rSCAN predicts that tetragonal VWO₅ in I4mm has a DOS within ~0.2 eV of EF of 0.319 states/eV per atom. PBE predicts that hexagonal Mg₂LaTe₃F in P6̄m2 has a mean electronic dielectric constant ε∞ of 8.715. r²SCAN gives monoclinic SnCdO₂ in Cm (Cm order with 100% unlike pairs) a calculated Eg of 1.16 eV. LDA predicts that rhombohedral LaSc₂BO₆ in R32 has a calculated minimum direct band gap of 3.521 eV. PBEsol+D3 predicts that trigonal Mg₃H₄O₅ in P3̄m1 (+1% uniaxial strain along [1-100]) has an electron band mass of 0.42 m_e. PET-OMAD-S (machine-learned potential) gives hexagonal Ti₂NCl in P6̄m2 a lowest zone-center optical phonon frequency (negative if imaginary) of 213.5 cm⁻¹. HSEsol predicts that cubic YAl₃N₄ in Pm3̄m (on the lattice of ScAl3N4) has a calculated minimum direct band gap of 2.881 eV. PBEsol gives rhombohedral tetratantalum hafnium pentacarbide (HfTa₄C₅) in R3̄m a cell length a of 3.162 angstrom, a c of 38.69 angstrom, a mass density of 14.31 g/cm^3, a mean nearest-neighbour distance of 2.227 angstrom, a smallest first-neighbour distance of carbon of 2.216 angstrom and a longest C–X distance (X = first-shell neighbor) of 2.277 angstrom. PBE+D2 gives ScGe2SbTe5 in P3m1 (-0.5% uniaxial strain along [11-20]) (remark: doubtful) an electron band mass of 0.56 m_e. r²SCAN gives orthorhombic magnesium fluoride (MgF₂) in Imma (started as Imma) (remark: doubtful: it includes the strain energy of another functional's geometry) a total-energy difference E − E_Pa3̄ of 103.3 meV per atom. PET-OMat-S+D3(BJ) (machine-learned potential) gives MoWS4 in P-6m2 (+1% biaxial strain in the (0001) plane) a cell volume per atom of 17.8 A^3/atom. PBEsol+U gives rhombohedral barium titanate a calculated minimum direct band gap of 2.415 eV. In experiments on BaTiO3 (P4mm), the smallest direct gap is 3.05 eV (298 K, optical absorption).